With SevenNet-0 (machine-learned potential), we obtain for monoclinic Bi1 S2 Sb3 Se2 Te2 (Cm) (remark: doubtful: it includes the strain energy of another functional's geometry) a ΔH_mix relative to Sb₂SSeTe (C2/m) and Bi₂SSeTe (C2/m) of -0.946 meV/atom.

With SevenNet-0 (machine-learned potential), we obtain for monoclinic Bi3 S2 Sb1 Se2 Te2 (Cm) (remark: doubtful: it includes the strain energy of another functional's geometry) a ΔH_mix relative to Sb₂SSeTe (C2/m) and Bi₂SSeTe (C2/m) of -1.740 meV/atom.